DFT results

Formula, Case, Functional, Remark, Energy relative to the polar orthorhombic Pca2_1 phase [meV per formula unit]
Mg/Nb co-doped tetragonal ZrO2 (P42/nmc) with 3.12% Mg and 6.25% Nb on the cation sites, "fully relaxed, single Zr29Nb2MgO64 SQS", r²SCAN, the same calculation in r2SCAN+rVV10 missed its lab check, 21.4
"monoclinic HfO2, space group P21/c, doped with holmium (18.8% of cation sites) and containing 4.69% compensating oxygen vacancies", "fully relaxed, single Hf26Ho6O61 SQS", GGA-PBEsol, not checked against measurements; the polar phase is strongly distorted, -16.9
antipolar o-Hf0.25Zr0.75O2 (Pbca) with 6.25% Gd cation substitution compensated by 1.56% vacancies on the O sublattice, "fully relaxed, single Zr23Hf7Gd2O63 SQS", r2SCAN+rVV10, not checked against measurements, -10.7
antipolar o-Hf0.25Zr0.75O2 (Pbca) with 12.5% Ga cation substitution compensated by 3.12% vacancies on the O sublattice, "fully relaxed, single Zr21Hf7Ga4O62 SQS", r2SCAN+rVV10, not checked against measurements; the polar phase is strongly distorted, 18.8
non-polar orthorhombic (Pbcn) HfO2 with Y on 12.5% of the cation sites and W on 6.25% of the cation sites, "stress-free, one quasi-random Hf26Y4W2O64 cell", HSE06 on r2SCAN+rVV10 geometries, not checked against measurements, -9.6
"Ge,Ti co-doped antipolar orthorhombic Pbca Hf0.5Zr0.5O2 with 3.12% Ge and 3.12% Ti on the cation sites", "fully relaxed, single Hf15Zr15GeTiO64 SQS", r2SCAN+rVV10, not checked against measurements, -4.0
"Al/W co-substituted HfO2 (monoclinic, P21/c) with cation fractions of 6.25% and 3.12%, respectively", "fully relaxed, single Hf29Al2WO64 SQS", DFT-LDA, not checked against measurements, -46.0
tetragonal (P42/nmc) Hf0.5Zr0.5O2 with C on 3.12% of the anion sites and compensating vacancies on 3.12% of the O sites, "stress-free, one quasi-random Hf16Zr16C2O60 cell", r²SCAN, the same calculation in r2SCAN+rVV10 missed its lab check, 8.8
t-phase HfO2 (P42/nmc) with 12.5% Tb (cation-site basis) and 3.12% compensating O vacancies (O-site basis), "fully relaxed, single Hf28Tb4O62 SQS", r2SCAN+rVV10, "this method missed its lab check; the tetragonal cell is distorted, and is tetragonal only on average", -13.0
non-polar orthorhombic (Pbcn) Hf0.5Zr0.5O2 with N on 3.12% of the anion sites and F on 3.12% of the anion sites, "fully relaxed, single Hf16Zr16O60N2F2 SQS", HSE06 on r2SCAN+rVV10 geometries, not checked against measurements, 47.2
HfO2 in the orthorhombic Pbcn structure with 12.5% Y and 6.25% Mo substitution on the cation sublattice, "fully relaxed, single Hf26Y4Mo2O64 SQS", GGA-PBEsol, not checked against measurements, 54.3
"tetragonal (P42/nmc) ZrO2:Al,Cl with Al at a cation-site fraction of 6.25% and Cl at an anion-site fraction of 3.12%", "fully relaxed, single Zr30Al2O62Cl2 SQS", HSE06 on r2SCAN+rVV10 geometries, the same calculation in r2SCAN+rVV10 missed its lab check, 7.9
t-phase ZrO2 (P42/nmc) with 6.25% Eu (cation-site basis) and 1.56% compensating O vacancies (O-site basis), "fully relaxed, single Zr30Eu2O63 SQS", r2SCAN+rVV10, this method missed its lab check, -2.2
Ge/Ce co-doped tetragonal ZrO2 (P42/nmc) with 3.12% Ge and 3.12% Ce on the cation sites, "fully relaxed, single Zr30GeCeO64 SQS", DFT-LDA, the same calculation in r2SCAN+rVV10 missed its lab check, -28.6
"Y,V co-doped antipolar orthorhombic Pbca HfO2 with 3.12% Y and 3.12% V on the cation sites", "fully relaxed, single Hf30YVO64 SQS", r2SCAN+rVV10, not checked against measurements, -15.2
"lanthanum–scandium co-doped tetragonal ZrO2 (P42/nmc), on 3.12% and 3.12% of cation sites respectively, with 1.56% of O sites vacant as compensation", "fully relaxed, single Zr30LaScO63 SQS", HSE06 on r2SCAN+rVV10 geometries, the same calculation in r2SCAN+rVV10 missed its lab check, 9.2
antipolar o-ZrO2 (Pbca) doped with 3.12 cat.% La and with Cl on 1.56% of the anion sites, "fully relaxed, single Zr31LaO63Cl SQS", DFT-LDA, not checked against measurements, -16.4
"La/Mo co-substituted ZrO2 (monoclinic, P21/c) with cation fractions of 6.25% and 3.12%, respectively", "fully relaxed, single Zr29La2MoO64 SQS", HSE06 on r2SCAN+rVV10 geometries, not checked against measurements, -38.0
"antipolar orthorhombic Hf0.5Zr0.5O2 (Pbca) with 3.12 cat.% Al, 3.12 cat.% Gd and charge-compensating oxygen vacancies (1.56% of O sites)", "fully relaxed, single Hf15Zr15AlGdO63 SQS", HSE06 on r2SCAN+rVV10 geometries, not checked against measurements, -8.2
antipolar orthorhombic (Pbca) Hf0.5Zr0.5O2 with La on 6.25% of the cation sites and H on 3.12% of the anion sites, "stress-free, one quasi-random Hf15Zr15La2O62H2 cell", r²SCAN, not checked against measurements, -6.0
"Ca/Mo co-substituted HfO2 (monoclinic, P21/c) with cation fractions of 3.12% and 3.12%, respectively", "fully relaxed, single Hf30CaMoO64 SQS", GGA-PBEsol, not checked against measurements, -54.5
"Sr,W co-doped antipolar orthorhombic Pbca Hf0.5Zr0.5O2 with 3.12% Sr and 3.12% W on the cation sites", "fully relaxed, single Hf15Zr15SrWO64 SQS", HSE06 on r2SCAN+rVV10 geometries, not checked against measurements, -9.9
antipolar orthorhombic (Pbca) Hf0.5Zr0.5O2 with La on 3.12% of the cation sites and H on 1.56% of the anion sites, "stress-free, one quasi-random Zr16Hf15LaO63H cell", DFT-LDA, not checked against measurements, -12.0
"Si/Sn co-substituted HfO2 (monoclinic, P21/c) with cation fractions of 6.25% and 6.25%, respectively", "fully relaxed, single Hf28Si2Sn2O64 SQS", r²SCAN, not checked against measurements; the polar phase is strongly distorted, -38.4